Computed values

crystal; symmetry; case; theory; remark; result
an isolated pair of neutral Ni and Zr atoms; -; lowest electronic state found, spin-unrestricted; scalar-relativistic Hartree-Fock; unlike r2SCAN's; "net number of unpaired spins (0.5 Å apart) 2; net number of unpaired spins (1.3 Å apart) 0.00; net number of unpaired spins (1.8 Å apart) 0.00"
the reaction Ta(NH2)Cl5* → TaCl5* + NH2* on N-terminated ε-TaN(10-11); -; -; optB88-vdW//rev-vdW-DF2; "the same calculation in rev-vdW-DF2 missed its lab check; further bonds break past the saddle"; activation barrier from the adsorbed reactant 0.46 eV
α-quartz SiO2; -; complex formed by sulfur on the oxygen site and nitrogen on the oxygen site, charge +1, C1 symmetry, local vibrational mode: the only one, in a phonon gap; r2SCAN meta-GGA; its lab check passed, but had no case like this; "harmonic wavenumber 945 cm-1; harmonic wavenumber (¹⁵N in place of ¹⁴N at the defect's N) 921 cm-1"
interstitial O atom in the vicinity of the a-Al2O3/a-InGaZnO4 interface; -; 5.3 Å into the amorphous InGaZnO4 from interface 2, bonded to 1 Ga + 1 O + 1 Zn at charge +2, bonded to 1 Ga + 2 In at charge -2, Fermi level at the VBM of amorphous InGaZnO4, against O2 molecules; HSE06 hybrid DFT; "one site in one model; not converged with the cell's size; its depth differs with its charge; not checked against measurements"; formation energy (charge -2) 4.93 eV
sapphire (Al2O3); -; magnesium on the aluminum site, charge +1, spin 1, about C1 symmetry, nucleus: Mg with 6 O at 1.94 to 2.36 Å, part of the defect, 2.36 Å from the atom with the most spin; HSE06 hybrid DFT; -; "quadrupole coupling eQVzz/h of ²⁵Mg 11.5 MHz; field-gradient asymmetry η 0.18; net spin on the atom (in its Voronoi cell) 0.006 electrons; net s spin on the atom (in its PAW sphere) -0.001 electrons; net p spin on the atom (in its PAW sphere) 0.001 electrons; net d spin on the atom (in its PAW sphere) 0.001 electrons"
monoclinic HfO2; P2_1/c; complex formed by interstitial hydrogen and titanium on the hafnium site, most favourable atomic arrangement for each defect charge; HSE06 hybrid DFT; not checked against measurements; "transition level above valence band (+1/0) 3.32 eV; pressure coefficient of the transition level's height above the valence band (+1/0) 7 meV/GPa; pressure coefficient of the transition level's depth below the conduction band (+1/0) -6 meV/GPa"
gaseous Si(SiMe3)F3; -; name: trifluoro(trimethylsilyl)silane; binary-encounter-Bethe (BEB) theory on Hartree-Fock orbitals with an ωB97M-V threshold; not checked against measurements; "total electron-impact ionization cross section at 12 eV 0.185 Å²; total electron-impact ionization cross section at 15 eV 1.01 Å²; total electron-impact ionization cross section at 20 eV 3.90 Å²; total electron-impact ionization cross section at 30 eV 9.32 Å²; total electron-impact ionization cross section at 50 eV 14.3 Å²; total electron-impact ionization cross section at 70 eV 15.7 Å²"
substitutional F at the O site in a-InGaZnO with In:Ga:Zn = 5:1:6; -; on the oxygen site formerly bound to zinc at 2.02 and 2.24 Å and to indium at 2.14 and 2.36 Å, Fermi energy at the conduction band edge, with respect to ½F2 and ½O2; HSE06 hybrid DFT; "a learned potential made the glass; not checked against measurements; one site in one model; the ion has left its site, so it's more like an interstitial near a neutral vacancy"; formation energy (charge -1) 0.03 eV
dissociative electron attachment to gas-phase SnHCl yielding SnH⁻ + Cl; -; -; B2GP-PLYP-D3(BJ)//ωB97X-D3(BJ); not checked against measurements; thermochemical threshold energy at 0 K 2.74 eV
gas-phase reaction CHCCHCCHCHO → CHCCCCHCHO + H; -; -; r2SCAN-D4//PBE0-D3(BJ); not checked against measurements; reaction enthalpy at 298 K 302.9 kJ/mol
Mg adatom on a free-standing 1T-PtSe2 monolayer containing a single top-layer Se vacancy; -; -; RPBE on r2SCAN+rVV10 geometries; "not checked against measurements; assumes that the spin changes freely; leaving the opening costs more"; "barrier to pass through the sheet from where it lands (from above) 1.09 eV; barrier to pass through the sheet from where it lands (from below) 0.86 eV"
B-doped wurtzite Al0.75Sc0.25N with B on 8.33% of cation sites; -; (0001) epitaxial film, biaxial strain of -2%, alloy modelled by one Al32Sc12B4N48 SQS, spatially uniform P reversal passing through hexagonal BN-like layers; DFT-LDA; -; spontaneous polarization (half the charge switched along c) 131.8 μC/cm²
gas-phase dissociation tBuCOOH → tBu + HOCO; -; parent molecule: pivalic acid; PBE0-D3(BJ)//ωB97X-D3(BJ); not checked against measurements; bond dissociation energy at 0 K 3.64 eV
zirconium-doped SnO2 (space group P42/mnm) with 4.17% of the tin substituted (1.1×10²¹ dopant atoms/cm³); -; neutral dopants on a regular lattice, r2SCAN cell of the dopant-free crystal, SOC off; TASK on r2SCAN geometries; not checked against measurements; dopant scattering potential for electrons (rms matrix element times cell volume, between states 0.65 Å⁻¹ apart and 1.50 eV from the band edge) 67 eV Å³
gaseous Te(OEt)2; -; name: diethoxotellurium; ωB97M-V//ωB97X-D3(BJ); -; change in the cation's energy on relaxing from the neutral's geometry -0.37 eV
the gas-phase dissociative electron attachment e⁻ + SnEt3Cl → SnEt2Cl⁻ + C2H5; -; -; PBE0-D3(BJ)//ωB97X-D3(BJ); not checked against measurements; thermochemical threshold energy at 0 K 0.44 eV
RuAl; Pm-3m; Ti_Ru at the (110) APB, displacement vector 1/2[1-11], after lateral displacement from the ideal structure; PBEsol on r2SCAN geometries; not checked against measurements; "segregation energy (on the site nearest the fault plane, negative if bound) -0.080 eV; segregation energy (on the lowest site near the fault, negative if bound) -0.050 eV"
Si(OMe)4 adsorbed on bare Cu(111); -; coverage 1.14 per nm², intact; vdW-DF2; the same calculation in r2SCAN+rVV10 missed its lab check; adsorption energy (negative if bound) -0.58 eV
bare Mo(110) surface; -; inhibitor layer of CF3C2H4SH (bound by CF3C2H4SH → C3H4SF3* + ½ H2), simulation cell cross-section 1.54 nm²; r2SCAN+rVV10; "this method missed its lab check on layers' densities and losses; its electronic state is in doubt"; saturation coverage (until sites run out or further molecules gain over 1.8 eV less than the first) 5.9 molecules per nm²
gas-phase reaction ZrCl2(OiPr)2 → ZrCl(OiPr)2 + Cl; -; -; a collision-limit estimate on ωB97M-V//PBE0-D3(BJ); not checked against measurements; "log10 of an upper bound on the high-pressure rate constant in s⁻¹ (200 °C) -38.0; log10 of an upper bound on the high-pressure rate constant in s⁻¹ (300 °C) -28.3; log10 of an upper bound on the high-pressure rate constant in s⁻¹ (400 °C) -21.6"
tetragonal BaTiO3; -; interstitial carbon, chemical potentials referenced to the elemental phases; rev-vdW-DF2 with HSE06 band edges; "the perfect host is probably unstable at 0 K; a lower state may be missing; not checked against measurements"; "formation energy with Fermi level in mid gap 1.29 eV; most stable charge with Fermi level in mid gap 4 e"
reactant complex of the gas-phase abstraction Ni(tmeda)Cl2 + H → Ni(CH3N(CH2)CH2CH2N(CH3)CH3)Cl2 + H2; -; "doublet; tmeda: tetramethylethylenediamine"; PBE0-D3(BJ)//ωB97X-D3(BJ); not checked against measurements; enthalpy at 298 K relative to the separated reactants -98.1 kJ/mol
Si (Fd-3m) with Sb on 0.781% of the Si sites (3.9×10²⁰ cm⁻³); -; periodic array of neutral dopants, at the undoped r2SCAN lattice, no spin-orbit coupling; HSE06 on r2SCAN geometries; not checked against measurements; Fermi level above the conduction band edge 0.164 eV
monoclinic Ga2O3; -; zinc on the gallium site, charge -1, on the Ga site with 6 O at 1.94 to 2.07 Å, atom: Ga with 6 O at 1.90 to 2.10 Å, 3.0 Å from the defect; r2SCAN ΔSCF; such values missed their lab check, which had only other elements; "core-level Ga 2p binding-energy shift (relative to the same site in the perfect crystal) -0.51 eV; core-level Ga 2p binding-energy shift (relative to the mean over Ga's sites in the perfect crystal) -0.56 eV; initial-state part of the Ga 2p shift (relative to the same site in the perfect crystal) -0.51 eV; final-state (screening) part of the Ga 2p shift (relative to the same site in the perfect crystal) 0.00 eV"
the gas-phase reaction Mo(OMe)4 → Mo(OMe)3 + OMe; -; -; PBE0-D3(BJ); a ground state's spin is unsure; "Mo-O distance to the leaving ligand in the reactant 1.856 Å; total Wiberg-Mayer bond order to the leaving ligand 0.97; relaxed force constant of the bond that breaks 379 N/m; Bader charge on the leaving ligand in the reactant -0.53 e; electronic dissociation energy to unrelaxed fragments 415 kJ/mol"
gas-phase ion-pair formation e⁻ + P(NMe2) → P⁻ + NMe2⁺ + e⁻; -; -; ωB97M-V//ωB97X-D3(BJ); "not checked against measurements; a ground state's spin is unsure; the ion is taken intact, though it has a lower isomer"; thermochemical threshold energy at 0 K 11.04 eV
C at an interstitial site near the interface between (1-100)-oriented 4H-SiC and its SiO2 overlayer; -; 0.9 Å into the 4H-SiC from interface 1, bonded to 3 C at charge +2, bonded to 3 C + 1 Si at charge -4; HSE06 hybrid DFT; "one site in one model; a metastable level; includes a wider rearrangement of the stack; the defect moves or rebonds away from this site; not converged with the cell's size; an unsure charge correction; this method missed its lab check; includes rebonding"; mass-weighted displacement ΔQ between the charge states (-1/-2) 11.5 amu^½ Å
cluster of 6 Rh atoms on a MoSe2 monolayer; -; lowest-energy isomer identified, without surface reaction; DFT (PBEsol); "the same calculation in r2SCAN+rVV10 missed its lab check; rests on an intact structure that is metastable against reacting with the surface"; "energy to split into adsorbed clusters of 4 and 2 atoms 2.38 eV; energy to split into adsorbed clusters of 3 and 3 atoms 2.87 eV"
oxygen vacancy in amorphous In–Ga–Zn–O (In:Ga:Zn = 2:1:2); -; 161-atom supercell, sample 2; HSE06 + transition-state theory with r2SCAN prefactors; "a learned potential made the glass; not checked against measurements"; "log10 of the defect's diffusivity in cm²/s (charge +2, at 100 °C) -19.8; log10 of the defect's diffusivity in cm²/s (charge +2, at 200 °C) -15.9; log10 of the defect's diffusivity in cm²/s (charge +2, at 300 °C) -13.3; log10 of the defect's diffusivity in cm²/s (charge +2, at 400 °C) -11.6"
amorphous In-Ga-Zn-O (In:Ga:Zn = 2:1:1); -; "O atom (bonded to 2 In and 2 Zn; 3.32 Å from the defect) at interstitial H (charge -1; as a hydroxyl; nearest metals Ga at 2.3 Å, Zn at 2.5 Å, In at 2.7 Å, In at 2.8 Å and Zn at 2.8 Å)"; LAK on r2SCAN geometries; "such values missed their lab check; a learned potential made the glass; it may ionize in a larger cell; metals trap two of the electrons, and in HSE06 such forms are almost never as stable as charge +1; includes a lasting rearrangement of the glass; the sign means little, as η is near 1"; quadrupole coupling C_Q of ¹⁷O 1.43 MHz
an isolated pair of neutral Ca and Lu atoms; -; lowest electronic state found, relative to the separate atoms; scalar-relativistic ωB97M-V; not checked against measurements; "interaction energy (1.3 Å apart) 43.06 eV; interaction energy (1.4 Å apart) 29.92 eV; interaction energy (1.5 Å apart) 21.04 eV; interaction energy (1.6 Å apart) 14.99 eV; interaction energy (1.8 Å apart) 7.791 eV; interaction energy (2 Å apart) 4.297 eV"
one Pt atom on a substrate-free 1H-MoS2 single layer with an isolated S vacancy in the upper atomic plane of S; -; adatom arriving from the upper side, at its relaxed position; r2SCAN+rVV10; -; "Bader charge of Pt -0.40 e; Hirshfeld moment of Pt 0.00 μB; net spin moment 0 μB; shortest Pt-Mo distance 2.61 Å"